diamond cubic Si, substitutional platinum atom next to a substitutional indium atom, spin-polarized, total moment 1 μB at charge state 0 and 0 μB at charge state -1 by HISS (remark: such values missed their lab check) → PL band width W(0 K) for electron capture by the 0 state 0.12 eV, emission FWHM at 0 K for hole capture in charge state -1 0.10 eV
GeO₂/Ge(001) interface with Sb substituting the Ge of a dangling bond backed by two Ge and one O, at a depth of 0.8 Å in the Ge from interface 1 by TASK (remark: one site in one model; one charge is only metastable; the same calculation in HSE06 missed its lab check) → thermodynamic transition level ε(+1/0) relative to the Ge valence band maximum -1.48 eV
monoclinic HfO₂, zirconium replacing hafnium next to silicon replacing hafnium, charge +1, spin 1/2, about C1 symmetry, nucleus: Hf with 7 O at 2.02 to 2.27 Å, 2.15 Å from the atom with the most spin by HSE06 (remark: the isotropic part lacks core polarization) → ¹⁷⁷Hf isotropic hyperfine parameter a_iso -8.12 MHz, dipolar ¹⁷⁷Hf hyperfine coupling constant T (A∥ = a_iso + 2T) 0.69 MHz
amorphous indium-zinc oxide (2:1 In:Zn), O atom (bonded to 4 In; 2.94 Å from the defect) at an O vacancy holding two H (charge 0; as two H on metals; the missing O was bonded to 1 In and 2 Zn; nearest metals Zn at 2.0 Å, In at 2.1 Å, Zn at 2.3 Å, In at 3.4 Å and In at 3.4 Å) by r2SCAN (remark: not checked against measurements; a learned potential made the glass; with the core hole its sign may differ) → initial-state chemical shift of the O 1s binding energy from its mean in the defect-free film 0.21 eV, initial-state chemical shift of the O 1s XPS binding energy from the same atom's defect-free value -0.02 eV
hexagonal La2O3 (P-3m1), Hf on La's site next to interstitial H, charge 0, at a 4-fold site of O, Cs symmetry, local vibrational mode: the 5th highest of 5, mostly of atoms other than the defect's H by r2SCAN (remark: may lie within the host's longitudinal optical band) → fractional contribution to the mode kinetic energy from an O atom in the neighbourhood of the defect 0.10, proportion of the vibrational mode's kinetic energy carried by an O neighbour 2.56 Å away from the H of the defect (greater share of 2 such neighbours) 0.10, KE(O)/KE(mode) for O at 2.56 Å from defect H (lower ratio of 2 such atoms) 0.10, squared amplitude of the normalised mass-weighted eigenvector on one O atom at a distance of 2.65 Å from the defect H 0.10, proportion of the vibrational mode's kinetic energy carried by an O neighbour 2.54 Å away from the H of the defect (greater share of 2 such neighbours) 0.07, KE(O)/KE(mode) for O at 2.54 Å from defect H (lower ratio of 2 such atoms) 0.07
amorphous indium-gallium oxide (2:1 In:Ga), O atom (bonded to 4 In at 2.08 to 2.47 Å), quenched, defect-free, sample ID 8 by r2SCAN (remark: such values missed their lab check; a learned potential made the glass) → C_Q (e²qQ/h) of ¹⁷O -1.71 MHz, EFG asymmetry parameter η 0.69
HfO₄Zr (#4), palladium replacing hafnium, ordered alloy by DD-RSH-CAM (remark: the carriers may be the host's own; a charge may not be stable) → maximum stable charge state, q_max 2 e
amorphous indium-gallium oxide (1:5 In:Ga), Ga atom (neighbours O at 1.78, 1.85 and 1.95 Å; H at 1.53 Å; nearest metal Ga at 3.17 Å; 1.53 Å from the defect) at an O vacancy holding two H (charge 0; as two H on metals; the missing O was bonded to 1 In and 2 Ga; nearest metals Ga at 1.6 Å, Ga at 2.1 Å, In at 2.4 Å, Ga at 3.2 Å and Ga at 3.6 Å) by r2SCAN (remark: such values missed their lab check; a learned potential made the glass; the sign means little, as η is near 1) → ⁷¹Ga quadrupole coupling constant (C_Q) -27.5 MHz, EFG asymmetry parameter η 0.94
H-terminated Ge(111) with one H per top-layer Ge atom, etch step (*Ge)GeH2(OH) + H(g) → *Ge• + GeH3(OH)(g) (H• breaking the last Ge-Ge back bond), 1.25 nm² supercell by rev-vdW-DF2//r²SCAN+rVV10 (remark: not checked against measurements) → adsorption energy E_ads prior to reaction, with negative values for exothermic adsorption -0.04 eV, E_rxn, isolated reactants to isolated products -1.13 eV, reaction energy from the separated reactants to the adsorbed products, before desorption -1.35 eV, desorption energy of the volatile product 0.23 eV
single Ge atom adsorbed on Rh(110) by PBEsol → minimum adatom–Rh distance at the TS of the lowest-barrier hop 2.33 Å, hTS of the easiest hop (zero at the clean surface's outermost atom) 1.14 Å, Bader charge at the saddle point for the most favorable hop 0.39 e, Hirshfeld spin moment (absolute value) of the diffusing adatom at the top of the lowest hopping barrier 0.00 μB
amorphous oxide with a metal composition of In:Ga:Zn = 1:4:1, Ga atom (bonded to 5 O; to 4 O without the defect; 2.34 Å from the defect) at interstitial H (charge +1; as a hydroxyl; nearest metals Ga at 2.3 Å, Ga at 2.4 Å, Ga at 2.7 Å, Ga at 3.0 Å and Ga at 3.0 Å) by r2SCAN (remark: not checked against measurements; a learned potential made the glass; without the cell's charged background, about 0.2 eV higher per unit of positive charge; with the core hole its sign may differ) → initial-state chemical shift of the Ga 1s binding energy from its mean in the defect-free film 0.26 eV, initial-state chemical shift of the Ga 1s XPS binding energy from the same atom's defect-free value 0.19 eV
low-cristobalite SiO₂ (101) facet terminated by single silanols at 4.9/nm², surface O atom (bonded to Si, and to Cu of the adsorbate; 0.3 Å below the adsorbate-free surface's top heavy atom) beside the adsorbed product of the step O-Cu(hfac)* + N2H4 → O-Cu(NHNH2)* + Hhfac (earlier: Cu(hfac)2 binds at O-H and loses hfac as Hhfac), at a coverage of 0.61/nm² by PBEsol ΔSCF on r²SCAN+rVV10 geometries (remark: its lab check passed, but had no case like this; the product may have lower forms) → O 1s core ionization energy (relative to the vacuum level of the surface with no adsorbate, calibrated using one experimental peak) 536.64 eV, binding energy offset of the oxygen 1s photoemission peak from the substrate's own peak -1.31 eV
reaction Al(iPr-amd)(C₂H₅)* → Al(C₂H₅)* + iPr-amd* on Al-terminated NiAl(100), iPr-amd: N,N'-diisopropylacetamidinate by r²SCAN+rVV10//rev-vdW-DF2 (remark: the same calculation in rev-vdW-DF2 missed its lab check; DFT didn't follow the whole path) → barrier height from the adsorbed reactant to the transition state 1.07 eV
perfect crystal of C11b MoSi2, T = 0 K, uniaxial strain along the (101) normal, lateral lattice fixed and shear held at zero, smallest cell, slip excluded by PBEsol (remark: not checked against measurements) → ideal tensile strength σ_max (peak normal stress) 42.7 GPa
initially clean anatase TiO₂(001) after adsorption of 10.9 HF/nm², 1.28 nm² supercell by r²SCAN+rVV10 (remark: a rebuilt layer, which a real surface needn't reach; the starting surface has a lower form) → average Bader charge on added H atoms coordinated to 1 O 0.64 e, mean H-O bond distance for added H coordinated to 1 O 0.993 Å
HfO₂ in the monoclinic P21/c phase, Y substituting on 6.25% of cation sites and H on 3.12% of anion sites, cell and ions relaxed to zero stress, single Hf₃₀Y₂O₆₂H₂ SQS cell by HSE06 on r²SCAN+rVV10 geometries (remark: not checked against measurements) → E_HOMO − E_HOMO(polar Pca2_1 phase), anion-aligned 0.01 eV, ΔE_CBM vs polar Pca21 phase (anion alignment) -0.12 eV